Calculated properties

Formula	Symmetry	System	Method	Remark	Result
Si0.5Ge0.5(100)-(2×1), with one Cl on each dimer atom	-	etch step (*Ge)GeCl3 + *Si-Cl → *Ge-*Si + GeCl4(g), where the two that stay were already bonded before the step (GeCl4 leaving, with a neighbour's Cl; once the site has reacted with 2 HCl), at the Ge that starts bonded to Cl at 2.15, Cl at 2.15, Cl at 2.16 and Ge at 2.49 Å, whose 2.49 Å bond breaks, 1.22 nm² cell	HSE06-D3(BJ)//r2SCAN+rVV10 with a ωB97M-V cluster correction	r2SCAN+rVV10 missed its lab check on barriers; a better way to the gas may need less; includes the strain of a crowded layer; one random arrangement of the alloy	max(E<sub>later</sub> − E<sub>earlier</sub>) over all pairs of states on the reaction pathway, desorption included 2.04 eV
non-crystalline In-Zn oxide of metal composition In:Zn = 2:1	-	In atom (bonded to 6 O at 2.13 to 2.27 Å), quenched structure 7, no defects	HSE06 on r2SCAN geometries	such values missed their lab check, which had only other elements; a learned potential made the glass	¹¹⁵In quadrupolar coupling constant C_Q 163 MHz
layered hexagonal (held flat) ZnS with Mg on 4.17% of the cation sites	-	stress-free, one quasi-random Zn46Mg2S48 cell	r2SCAN+rVV10	-	mean q<sub>B</sub>(Zn) 1.00 e; mean q<sub>B</sub>(Mg) 1.69 e; mean q<sub>B</sub>(S) -1.03 e
SiO<sub>2</sub> (amorphous, densified)	-	reaction Si-O + HCl → Si-Cl + H-O of one molecule with one Si-O bond, for the bond that gave the lowest TS in the search	rev-vdW-DF2 on r2SCAN+rVV10 geometries	barely checked against measurements; the glass is a bond-switching model; probably about 0.2 eV too low, to judge by coupled cluster on molecules; a higher saddle may lie on the way	E<sub>act</sub> with respect to the molecule's most favorable state next to the bond 0.61 eV
gas-phase dissociative electron attachment e⁻ + Ru(CO)2(tBu-dad) → Ru(CO)2⁻ + tBu-dad	-	tBu-dad: 1,4-di-tert-butyl-1,4-diazabutadiene	PBE0-D3(BJ)//ωB97X-D3(BJ)	not checked against measurements; a ground state's spin is unsure	thermochemical onset at 0 K 1.59 eV
bare tetragonal SrTiO3(001), SrO-ended	-	ordered monolayer of the amine C10H6F17N (R-NH2 → RNH2*, R = 1H,1H,2H,2H-perfluorodecyl)	optB88-vdW on rev-vdW-DF2 geometries	this kind of calculation missed its lab check	most favourable monolayer density in terms of energy per molecule (of 1.65, 2.2 and 3.3) 1.65 molecules/nm²
Si2N• dangling-bond center near the nitrided SiO<sub>2</sub>/Si(001) interface	-	1.9 Å into the amorphous SiO2 from interface 2, total charge +1, reaction: N-H → bare N + H on a nearby anion	HISS	one path at one site in one model; a carrier stays in the bands, so the reacting atoms have another charge; not checked against measurements	E<sub>TS</sub> − E<sub>IS</sub> 3.38 eV; E<sub>TS</sub> − E<sub>FS</sub> 0.69 eV; energy of reaction (final minus initial state) 2.68 eV
SiHCl<sub>2</sub> on CH<sub>3</sub>O-covered, Si-terminated TaSi<sub>2</sub>(10-12) (CH<sub>3</sub>O coverage 7.9 nm⁻²)	-	simulation cell of 1.53 nm² in the surface plane	rev-vdW-DF2	the surface itself rearranges; the layer rearranges into a lower form than its reference; the layer has a lower arrangement that the search missed; the search may have missed a lower arrangement of the layer; may include a further rebuilding of the surface	net Bader charge of the adsorbate -0.79 e; work function change upon adsorption, ΔΦ 0.19 eV; highest harmonic vibrational frequency of the adsorbate 1712 cm-1
H<sub>3</sub>PO<sub>4</sub>-promoted aqueous-phase hydrolysis of the Si-N linkage in the SiF<sub>3</sub>-N(CH<sub>3</sub>)SiH<sub>3</sub> cluster representing SiCN	-	explicit solvation by 3 further H2O, 1 mol dm⁻³ etchant, by an associative mechanism	PBE0-D3(BJ)/SMD//B3LYP-D4	this method missed its lab check; ωB97M-V's Si-N barriers are far below those from measured etch rates	Δ‡G at 25 °C (greatest increase from the reactants or any preceding local minimum) 48.5 kJ mol⁻¹; log₁₀(k<sub>TST</sub>/s⁻¹) per bond (25 °C, [etchant] = 1 M) 4.3
aluminium nitride	-	(Zn<sub>Al</sub>–V<sub>N</sub>) defect complex, -1 charge state, S = 1/2, symmetry close to Cs	r2SCAN on HSE06 geometries	-	total net spin on aluminum atoms 0.62 electrons; total net spin on nitrogen atoms 0.29 electrons; total net spin on zinc atoms 0.08 electrons
MgZnO<sub>2</sub> (Pmc2₁) with In replacing 3.12% of the Mg atoms, a dopant density of 6.6×10²⁰ cm⁻³	-	ordered alloy supercell, periodic charge-neutral doping, pristine r2SCAN lattice constants, SOC not included	TASK on r2SCAN geometries	the same calculation in HSE06 missed its lab check; the mass is rough, as the band is strongly mixed	optical effective mass of the conduction electrons 0.517 m₀; intraband plasma frequency 1.33 eV
near-interface Se vacancy with one extra F atom in the a-Al<sub>2</sub>O<sub>3</sub>/1L WSe<sub>2</sub> stack	-	at a depth of 1.6 Å in single-layer WSe<sub>2</sub> from interface 1	r2SCAN+rVV10	one site in one model; one charge is only metastable; the same calculation in HSE06 missed its lab check	defect level (-2/-3) above the valence band edge of monolayer WSe<sub>2</sub> 1.82 eV
cadmium(II) telluride	-	point defect H<sub>i</sub>, charge +1, atom: Cd with 3 Te at 2.77 Å, 2.4 Å from the defect	r2SCAN ΔSCF	such values missed their lab check, which had only other elements	Cd 3d BE shift vs. pristine crystal 0.72 eV; initial-state term of ΔE<sub>B</sub>(Cd 3d) (defective minus perfect crystal) 0.70 eV; ΔE<sub>B</sub>(Cd 3d) due to final-state effects (vs. the pristine host) 0.02 eV
monoclinic hafnium(IV) oxide	P2<sub>1</sub>/c	(Sc<sub>Hf</sub>–W<sub>Hf</sub>) defect complex, lowest-energy configuration for each charge state	HSE	the supercell may bias an open shell's anisotropy; not checked against measurements	lowest principal value of the force dipole tensor at defect charge q = 0 (positive when it dilates the crystal) -8.5 eV; intermediate eigenvalue of the elastic dipole tensor in charge state 0 (positive for lattice expansion) -6.2 eV; largest eigenvalue of the defect force-dipole tensor at charge 0 (positive when the defect expands the lattice) -4.9 eV
RhAl (CsCl prototype), Σ3 (111)[1-10] symmetric tilt grain boundary, Nb on Al site	-	most energetically favourable site, 1 impurity atom per 0.61 nm²	r²SCAN	-	distance between the niobium solute and its closest rhodium neighbor 2.56 Å; distance between the niobium solute and its closest aluminum neighbor 2.90 Å; Voronoi polyhedral volume of the Nb solute atom 13.8 Å^3
β-Si3N4(0001) with 6.0 NH2 and 6.0 NH per nm²	-	band of the bend of SiH bonded to two Cl and N (mixed with the bend of NH bonded to two Si; the higher in wavenumber of 2 such; one mode per cell) at the reacting site after the step N-H* + SiHCl3 → N-SiHCl2* + HCl, 1.5 nm² cell	r2SCAN+rVV10	the product may have lower forms	relative contribution of the named vibration to the band 73 %